DFT results

InScO3 (R32, no. 155) by SevenNet-l3i5 (machine-learned potential) → mean atomic volume 12.6 Å3/atom